Computed values

formula & symmetry & system & method & remark & result \\
\hline
H substituting for one Mo atom 2.3 Å beneath the stepped Mo(321) surface & - & H against the vacancy wall, formation of the vacancy counted & BEEF-vdW on rescaled rev-vdW-DF2 geometries & the same calculation in rev-vdW-DF2 missed its lab check on pure metals; metastable, as a structure with a displaced host atom lies over 1 eV lower & substitution energy E$_{sub}$, H on Mo site, μ_H = ½ μ(H$_2$, gas), μ_Mo = μ(bulk Mo) 2.76 eV; segregation energy relative to the equivalent site 4.0 Å below the surface (negative if this site is favored) 0.03 eV \\
an As dangling bond (backed by two Ga and one As) near the interface of Al2O3 on As-terminated GaAs(001) & - & 1.6 Å into the GaAs from interface 2, the lower As-terminated (001) face of GaAs against Al2O3, total charge 0, reaction: As• + NH3 → As-NH2 + H & HSE06 & one path at one site in one model; the released atom ends up bonded, not free; an end point may not be fully relaxed; more than one step, with one saddle converged; the path dips below its start; the reactants have a lower arrangement; not checked against measurements & forward activation energy 0.52 eV \\
an N dangling bond (backed by two Si) near the interface of SiO2 on Si3N4 & - & 2.8 Å into the amorphous Si3N4 from interface 2, total charge 0, reaction: N-H → bare N + H on a nearby anion & r²SCAN + transition-state theory with a kT/h prefactor & one path at one site in one model; not checked against measurements & base-10 logarithm of the zero-point-corrected forward rate in s⁻¹ at 125 °C -4.4; base-10 logarithm of the zero-point-corrected forward rate in s⁻¹ at 400 °C 2.9 \\
W replacing Co at the Σ = 5 (310)[001] symmetrical tilt grain boundary in C1 (fluorite) CoSi$_2$ & - & with 1.12 solute atoms per square nanometre & r²SCAN + Landauer transport & this method missed its lab check on pure metals' clean boundaries; a lower structure may exist; a lower, rearranged form isn't counted; may not be converged & excess specific resistance relative to the clean boundary 0.35 fΩ m²; AR 2.71 fΩ m²; R̄ 68.3 %; Landauer–Büttiker conductance per unit area 0.2523 ×10¹⁵ S/m² \\
(001) facet of monoclinic HfO$_2$ hydroxylated to 7.6 bridging OH sites per nm² & - & band of the antisymmetric Hf-O stretch of OH bonded to two Hf (mixed with the bend of OH bonded to two Hf; symmetric Hf-O stretch of OH bonded to two Hf; 3 modes per cell) at the reacting site before the step O-H* + MoO2Cl2 → O-MoO2Cl* + HCl, cell area 1.1 nm² & PBEsol & - & mean bond length ⟨r⟩ of the stretching bonds 2.148 Å \\
short-circuited TiC(111)/ZnO(0001)/TiC(111) capacitor with a wurtzite film and Ti-terminated electrodes & - & film with 8 cation planes, rocksalt TiC coherently strained to it, no domain walls & r²SCAN+rVV10 & not checked against measurements; the electrode is strained by up to 5.7%; an interface reacted; a band edge is near the Fermi level in r2SCAN+rVV10, so carriers may spill into the film & zero-field OOP polarization of the mid-film geometry (layered-hexagonal ref.) 89.9 μC/cm2 \\
wurtzite GaN & P63mc & B on Ga's site next to In on Ga's site, charge 0, C1 symmetry, local vibrational mode: the 2nd highest of 7 found about its light atoms & r2SCAN & the defect has a further local mode, which wasn't calculated; may lie within the host's longitudinal optical band & fractional contribution of the defect's boron atom to the kinetic energy of the mode 0.34; modal KE fraction (N neighbour, 1.69 Å from defect B) 0.13; modal KE fraction (N neighbour, 1.62 Å from defect B) 0.11; modal KE fraction (N neighbour, 1.64 Å from defect B) 0.07; modal KE fraction (N neighbour, 1.68 Å from defect B) 0.03; angle between the c axis and the displacement of the defect B atom 83 ° \\
third activated complex of the reaction in which HF splits the silicon–oxygen bond of SiF$_3$-OSi(OH)$_3$ (a cluster mimicking SiO$_2$) in aqueous solution & - & 6 further explicit waters, etchant at 1 mol/L, associative path; at this point: H transfer & B3LYP-D4/C-PCM & - & Si–O_LG distance (LG: leaving group) 1.856 Å; absolute value of the imaginary frequency 523 cm^-1 \\
amorphous InGaZnO4 of low density (4.75 g/cm³) & - & In atom (neighbours O at 1.99, 2.15, 2.16 and 2.26 Å; H at 1.84 Å; nearest metal Ga at 3.01 Å; 1.84 Å from the defect) at an O vacancy holding one H (charge 0; as H on metal; the missing O was bonded to 2 In and 1 Zn; nearest metals In at 2.1 Å, Zn at 2.5 Å, In at 2.5 Å, Zn at 2.6 Å and Zn at 3.7 Å) & LAK on r²SCAN geometries & a learned potential made the glass; this form is never the stable one in HSE06 & integrated s spin density within the atom's PAW sphere 0.004 electrons; atomic p spin population (PAW sphere) 0.004 electrons; on-site d spin population (PAW sphere) 0.002 electrons \\
WOCl$_4$* → WOCl$_3$* + Cl* on Si-terminated tetragonal WSi$_2$(112) with 6.4 Cl/nm² preadsorbed & - & surface cell area 1.24 nm² & r²SCAN+rVV10//rev-vdW-DF2 & the same calculation in rev-vdW-DF2 missed its lab check on clean surfaces' barriers; the layer has a lower arrangement that the search missed; the surface itself rearranges; may include a further rebuilding of the surface; any barrier to entering the layer is left out; only an estimate, as no saddle converged & energy of the activated complex relative to the reactant in the gas phase 0.16 eV \\
Pt(111) with adsorbed cyclo-CH$_2$CH$_2$CH$_2$CH$_2$CH & - & - & r²SCAN+rVV10//rev-vdW-DF2 & the same calculation in rev-vdW-DF2 missed its lab check & formation energy with CH$_4$(g) and H$_2$(g) as reference states 3.37 eV \\
Se on Si's site near the interface of pseudomorphic Si0.75Ge0.25 on Si(001) & - & 2.0 Å into Si from interface 1, 4-fold Si-coordinated site & HSE06 & one site in one model; this method missed its lab check & vertical trap level above E$_V$ of Si$_{0.75}$Ge$_{0.25}$, charge state +1 → 0 0.66 eV; relaxation energy after the vertical transition from charge +1 to 0 0.02 eV; vertical trap level above E$_V$ of Si$_{0.75}$Ge$_{0.25}$, charge state 0 → +1 0.62 eV; relaxation energy after the vertical transition from charge 0 to +1 0.02 eV; ΔQ between the relaxed geometries of charge states +1 and 0 0.5 amu^½ Å \\
reconstructed clean β-Si$_3$N$_4$(0001) surface after adsorption of 1.3 HF molecules per nm² & - & 1.50 nm² surface cell & r²SCAN+rVV10 & - & q_Si from Bader analysis before modification, averaged over surface Si that will bond to 1 added F 3.05 e; post-modification mean Bader charge of surface Si bound to 1 added F 3.24 e; initial mean bond distance to back-bonded N neighbors, intact bonds, for surface Si that takes up 1 added F 1.696 Å; post-modification average Si–N back-bond distance (unbroken bonds) at surface Si sites with 1 added F 1.759 Å \\
W(C$_6$H$_6$)$_2$/HCOOH process for W, W(C$_6$H$_6$)$_2$(g) + 12 HCOOH(g) → W(s) + 24 CO(g) + 18 H$_2$(g) & - & - & optB88-vdW//rev-vdW-DF2 & this method missed its lab check, putting depositions too far uphill & electronic energy change of the reaction, ΔE 25.13 eV; ΔG$_{rxn}$ (200 °C, each gas at 1 bar) 0.90 eV; ΔG$_{rxn}$ (300 °C, each gas at 1 bar) -3.16 eV; ΔG$_{rxn}$ (400 °C, each gas at 1 bar) -7.24 eV \\
Ti$_2$AlC (titanium aluminum carbide) & P6$_3$/mmc & iron diffusing by the vacancy mechanism, substitutional on the Al site, paired with V_Al & PBEsol on r²SCAN geometries & not checked against measurements & binding energy of the solute–vacancy pair (positive values mean binding) 0.15 eV \\
hydroxylated α-cristobalite SiO$_2$(101) (single silanols, 4.9 OH/nm²) & - & band of the O-H stretch of hydrogen-bonded OH bonded to Hf and Si (one mode per cell) at the reacting site after the step Ge-O-H* + HfCl4 → Ge-O-HfCl3* + HCl (earlier: GeCl4 binds at O-H and loses Cl as HCl, then H2O replaces the grafted group's Cl with OH, releasing HCl (three times)), cell area 1.6 nm² & PBEsol & not checked against measurements; the product may have lower forms; rough, from few k-points & in-plane IR intensity per cell (x + y) 1200 km/mol \\
amorphous In-Ga-Zn oxide (In:Ga:Zn = 1:4:1) & - & Zn atom (bonded to 4 O; to 5 O without the defect; 2.50 Å from the defect) at an O vacancy (charge 0; the missing O was bonded to 1 In, 1 Ga and 1 Zn; nearest metals Ga at 1.5 Å, In at 1.8 Å, Zn at 2.5 Å, Ga at 3.3 Å and Ga at 3.5 Å) & LAK on r²SCAN geometries & such values missed their lab check; a learned potential made the glass; the sign means little, as η is near 1 & ⁶⁷Zn NMR quadrupolar coupling parameter C_Q 28.1 MHz \\
reaction of SiH$_2$I$_2$ with HBr to form SiHBrI$_2$ and H$_2$ in the gas phase & - & - & PW6B95-D3(BJ)//ωB97X-D3(BJ) & the same calculation in ωB97M-V missed its lab check on activation energies & enthalpy of the singlet transition state relative to the separated reactants at 298 K 141.4 kJ mol⁻¹ \\
reactant complex of the gas-phase reaction Mo(MeCp)(CO)(NO) + Si(CH3)(OSiH3)3 → Mo(Si(OSiH3)3)(MeCp)(CH3)(CO)(NO) & - & singlet; second reactant: a molecular model of a methyl; surface modeled: a low-k organosilicate & PW6B95-D3(BJ)//ωB97X-D3(BJ) & not checked against measurements & ΔH(298 K) relative to separated reactants -171.4 kJ mol⁻¹ \\
attack of F⁻(aq) that cleaves the Ti–O linkage in TiF$_3$–OSi(OH)$_3$ (a molecular model of titanium silicate) & - & with 3 extra explicit water molecules and 1 M etchant, route where the new group first attaches to the metal & ωB97M-V/C-PCM//B3LYP-D4 & this method missed its lab check; the vibrations don't confirm a saddle; includes the metal's uptake of water; the metal may hold too few waters; forms with a further bridge, which can be much lower, were left out & Gibbs free energy change ΔG on going from the separated reactants to the second TS (Ti–O scission) at 25 °C -57.3 kJ mol⁻¹ \\
indium(III) phosphide & - & indium antisite on the phosphorus site (In$_{P}$), μ$_{tot}$(q = +2) = 2 μB, μ$_{tot}$(q = +1) = 3 μB & DD-r²SCAN & the spin is unsure; from an extrapolated curve; such barriers missed their lab check, and real ones can be far lower & E$_b$,n (classical, CC diagram, q = +2 before capture) 0.28 eV \\
boron nitride & F-43m & selenium dopant on a nitrogen site (Se$_{N}$) & r²SCAN with HSE06 band edges + a hydrogenic model with r²SCAN's band mass & the host's gap may be too narrow; this method missed its lab check & E(0/+) - E$_{VBM}$ 5.68 eV; E$_{CBM}$ - E(0/+) 0.11 eV \\
vacant O site near the interface of SiO$_2$ on both polar faces of Al$_{0.25}$Ga$_{0.75}$N & - & 3.0 Å into the amorphous SiO2 from interface 1, the metal face, (0001), of Al0.25Ga0.75N against SiO2, total charge 0, reaction: Si-Si + a free H atom → Si• + H-Si, or a bridge of H & r²SCAN+rVV10 + transition-state theory with a kT/h prefactor & one path at one site in one model; not checked against measurements & base-10 logarithm of the zero-point-corrected forward rate in s⁻¹ at 125 °C 10.6; base-10 logarithm of the zero-point-corrected forward rate in s⁻¹ at 400 °C 11.7; log10(k$_{rev}$/s⁻¹) with zero-point energy correction at 125 °C 4.7; log10(k$_{rev}$/s⁻¹) with zero-point energy correction at 400 °C 8.3 \\
ordered Hf$_{0.5}$Zr$_{0.5}$O$_2$ & Pc & pair made of a scandium dopant on a hafnium site and an interstitial hydrogen atom (Sc$_{Hf}$–H$_{i}$), polar orthorhombic phase, Hf and Zr in alternate (001) planes, charge -1, spin 1/2, about C1 symmetry, nucleus: Zr with 7 O at 2.06 to 2.30 Å, with the most spin & DD-PBE0 on HSE06 geometries & hardly checked against measurements for such a metal; this charge is never the stable one; the orbital term is left out, and may be large; the isotropic part lacks core polarization & axial hyperfine parameter b of ⁹¹Zr (defined by A∥ = a + 2b) -16.6 MHz \\